Calculated properties

## NdCo3Ga2 intermetallic (Cmmm, #65)
DFT-r2SCAN results
mass density: 8.18 g/cm³
E_hull (compound itself excluded from the hull): 157 meV/atom
total DOS at the Fermi energy: 0.37 per eV per atom

## V7Tc7Ni3Al4B14 (Amm2, #38)
DFT-r2SCAN results
mass density: 7.07 g/cm³
E_hull (compound itself excluded from the hull): 3 meV/atom
cohesive energy: 6.15 eV/atom
total DOS at the Fermi energy: 0.45 per eV per atom

## bismuth gallium oxide BiGaO3 (Pc, #7)
DFT-r2SCAN results
mass density: 8.29 g/cm³
E_hull (compound itself excluded from the hull): 26 meV/atom
cohesive energy: 4.37 eV/atom

## simple cubic Bi (Pm-3m), no spin
r2SCAN+rVV10 results
mass density: 10.27 g/cm³
cohesive energy: 2.49 eV/atom
total DOS at the Fermi energy: 0.525 per eV per atom
experiment: Bi (R-3m): cohesive energy 2.15 eV per atom (0 K); Bi (native bismuth, R-3m): density 9.8 g/cm³

## Ba2ZnTeO6 (Fm-3m, #225)
r2SCAN+rVV10 results
mass density: 7.00 g/cm³
E_hull (compound itself excluded from the hull): -59 meV/atom
cohesive energy: 4.87 eV/atom

## barium copper oxide BaCu3O4 (P4/mmm, #123)
DFT-r2SCAN results
mass density: 5.44 g/cm³
E_hull (compound itself excluded from the hull): 27 meV/atom
cohesive energy: 4.43 eV/atom

## NiSi2Sb (P3m1, #156)
r2SCAN+rVV10 results
mass density: 5.54 g/cm³
E_hull (compound itself excluded from the hull): 46 meV/atom
cohesive energy: 4.56 eV/atom
total DOS at the Fermi energy: 0.25 per eV per atom

## Mn2CoZn intermetallic (P4mm, #99)
DFT-r2SCAN results
mass density: 7.46 g/cm³
E_hull (compound itself excluded from the hull): 77 meV/atom
cohesive energy: 3.27 eV/atom
total DOS at the Fermi energy: 0.35 per eV per atom

## FePd2 intermetallic (Pnma, #62)
DFT-PBEsol results
mass density: 10.80 g/cm³
E_hull (compound itself excluded from the hull): 20 meV/atom
total DOS at the Fermi energy: 0.97 per eV per atom

## zinc ruthenium fluoride ZnRuF7 (P-3, #147)
r2SCAN+rVV10 results
mass density: 4.42 g/cm³
E_hull (compound itself excluded from the hull): -27 meV/atom
cohesive energy: 3.81 eV/atom

## gold ruthenium molybdenum oxide Au2RuMoO6 (P3, #143)
DFT-r2SCAN results
mass density: 8.54 g/cm³
E_hull (compound itself excluded from the hull): 57 meV/atom
cohesive energy: 4.73 eV/atom
total DOS at the Fermi energy: 0.21 per eV per atom

## scandium tantalum nitride ScTa3N6 (F-43m, #216)
DFT-r2SCAN results
mass density: 9.38 g/cm³
E_hull (compound itself excluded from the hull): 283 meV/atom
cohesive energy: 6.83 eV/atom

## ordered Sr0.5Ca0.5S (Pmmn, #59)
DFT-r2SCAN results
mass density: 3.14 g/cm³
E_hull (compound itself excluded from the hull): 16 meV/atom
cohesive energy: 4.89 eV/atom

## LiCo2Ga (I4/mmm)
DFT-r2SCAN results
mass density: 6.91 g/cm³
E_hull (compound itself excluded from the hull): 146 meV/atom
cohesive energy: 3.51 eV/atom
total DOS at the Fermi energy: 0.29 per eV per atom

## copper aluminum tin phosphide CuAl2Sn2P5 (P21212, #18)
r2SCAN+rVV10 results
mass density: 3.93 g/cm³
E_hull (compound itself excluded from the hull): 4 meV/atom
cohesive energy: 3.99 eV/atom

## Zn3Sb2P4 (P21, #4)
r2SCAN+rVV10 results
mass density: 4.52 g/cm³
E_hull (compound itself excluded from the hull): 50 meV/atom
cohesive energy: 2.94 eV/atom
total DOS at the Fermi energy: 0.09 per eV per atom